Q: What does r²SCAN+rVV10 give for KBiZn2Cl8 (R-3, #148)?
A: The mh* (ab plane) is 4.5 m₀.